Calculated properties

According to r2SCAN, CsKVF₇ (space group Pmmn, #59) (metal: Li, role: cathode) has an average voltage vs. Li down to 1.5 V of 3.25 V, a Li storage capacity down to 1.5 V of 226 mAh/g and a volume change on Li uptake down to 1.5 V of 0.0 %.